Task: estimate the DFT (r2SCAN) result for the (001) surface of δ-strontium metasilicate (terminated by 2 O, with O beneath, from the bulk band edges).
Answer: electron affinity 0.8 eV

Task: estimate the DFT (r2SCAN) result for the (10-11) surface of rhombohedral Hf4TaC5 (space group R-3m, rhombohedral) (terminated by a half layer of C, with Hf, C, Hf, C and Ta beneath).
Answer: tensile surface stress averaged over directions -0.7 N/m

Q: What does DD-RSH-CAM give for a Bi-on-Ag antisite defect (Bi_Ag) in tetragonal Ag3BiO3 (space group I4_1, tetragonal) (site 8b at 0.03 0.59 0.12) (remark: further charges may be stable)?
A: The transition level above valence band (+2/0) is 2.02 eV, the transition level below conduction band (+2/0) is 0.95 eV, the transition level above valence band (0/-2) is 2.07 eV and the transition level below conduction band (0/-2) is 0.90 eV.

Q: What does r²SCAN with HSE06 band edges give for a H interstitial (H_i) in orthorhombic Na2PdO2 (space group Immm, orthorhombic)?
A: The transition level above valence band (+1/0) is 1.67 eV, the transition level below conduction band (+1/0) is 1.44 eV, the transition level above valence band (0/-1) is 2.03 eV and the transition level below conduction band (0/-1) is 1.08 eV.

Q: What does DFT (r2SCAN) give for a disordered solid solution of Ba0.35Sr0.65MoO4 (space group I4_1/a, tetragonal)?
A: The volume is 15 Å³/atom.

Task: estimate the DFT (r2SCAN) result for a neutral Zn vacancy in MgZnO2 (space group R-3m) (Zn-rich).
Answer: unrelaxed formation energy 6.85 eV and change of net moment 0.0 μB

Q: What does hybrid DFT (HSE06) give for a Cr interstitial (Cr_i) in rhombohedral barium titanate?
A: The zero phonon line (electron capture at charge +3) is 2.52 eV, the relaxation energy (electron capture at charge +3) is 0.90 eV, the mean phonon energy (electron capture at charge +3) is 77 meV, the lower bound on the Huang Rhys factor (electron capture at charge +3) is 11.8, the classical barrier to nonradiative capture (electron capture at charge +3) is 0.73 eV and the emission peak if radiative (electron capture at charge +3) is 1.62 eV.

Q: What does hybrid DFT (HSE06) give for O on P's site next to P on In's site in zinc-blende InP (space group F-43m)?
A: The net spin moment (charge +3) is 0 μB and the net spin moment (charge +1) is 0 μB.

Q: What does r²SCAN with HSE06 band edges give for a vacancy on the Zn sublattice (V_Zn) in orthorhombic Sr2ZnPdO5 (space group Cmc2_1, orthorhombic)?
A: The transition level above valence band (-1/-2) is 1.75 eV and the transition level below conduction band (-1/-2) is 0.17 eV.

Task: estimate the DFT (r2SCAN) result for the (102) surface of tetragonal Cd3BeS4 (space group I-42m, tetragonal) (S-terminated, with Cd3BeS2 beneath).
Answer: surface energy 0.5 J/m2

Task: estimate the r²SCAN+rVV10 result for monoclinic AgC5O3NH4S (space group C2, monoclinic).
Answer: layer spacing in the crystal 3.37 Å and shortest contact between layers 2.38 Å

Task: estimate the RPA+ on r²SCAN's orbitals result for Ge migration by the interstitial mechanism in GaN (wurtzite, charge +2) (remark: this method missed its lab check).
Answer: migration barrier (within the (0 0 1) plane) 0.79 eV

Q: What does hybrid DFT (HSE06) give for a F-on-O substitution (F_O) in monoclinic Ba2Bi2O5 (space group P2_1/c, monoclinic) (site 4e at 0.31 0.73 0.96)?
A: The transition level above valence band (+1/0) is 2.09 eV, the transition level below conduction band (+1/0) is 0.91 eV, the transition level above valence band (0/-1) is 2.25 eV and the transition level below conduction band (0/-1) is 0.76 eV.

Task: estimate the DFT (r2SCAN) result for NbCrP (space group Pnma).
Answer: formation energy -0.8 eV/atom

Task: estimate the DFT (r2SCAN) result for the (001) surface of monoclinic Sc6Zr2O (space group C2/m, monoclinic) (ScZr-terminated, with ScZr beneath and, on the other side, terminated by 2 Sc, with O beneath).
Answer: mean surface energy 1.35 J/m² and mean tensile surface stress averaged over directions 0.4 N/m

Task: estimate the r²SCAN+U+rVV10 result for a neutral vacancy on the Cl sublattice (V_Cl) in orthorhombic MnCl2·H2O (space group Pnma, orthorhombic) (site 4c at 0.47 0.25 0.63, Cl-rich).
Answer: formation energy 4.2 eV